## monoclinic Ni7Ti3P4 (No. 12)
DFT (r2SCAN) results
E_f: -0.87 eV per atom

## monoclinic ZrBiSr2O6 (No. 14)
DFT (r2SCAN) results
E_f: -2.74 eV per atom

## orthorhombic In3Co2Ca (No. 63)
DFT (r2SCAN) results
E_f: -0.09 eV per atom

## monoclinic YEr2Li3Se6 (No. 12)
DFT (r2SCAN) results
E_f: -1.96 eV per atom